crystal; space group; method; result
SrP3; C2/m; DFT (r2SCAN); "electron effective mass for density of states calculations 0.58 m₀; 300 K effective density of conduction-band states NC 1.1e+19 cm⁻³; energy difference between the first and second conduction bands 0.45 eV; hole effective mass mh* 0.62 m₀; m*_DOS,h 1.9 m₀; hole effective density of states (Nv) at room temperature 6.6e+19 cm⁻³"
La9Sb16Br3; P63/m, No. 176; r2SCAN+rVV10 shifted to the HSE06 gap; "n(E ⊥ c) at 589 nm 2.67; c-axis refractive index at 589 nm 2.69"
HfNiPdSn intermetallic; F-43m, No. 216; DFT (r2SCAN); calculated band gap including spin-orbit coupling 0.00 eV
rubidium perbromate (RbBrO4); Pnma, No. 62; DFT (r2SCAN); "stiffness coefficient c11 25.7 GPa; stiffness coefficient c12 18.6 GPa; stiffness coefficient c13 8.6 GPa; stiffness coefficient c22 25.7 GPa; stiffness coefficient c23 7.9 GPa; stiffness coefficient c33 34.2 GPa"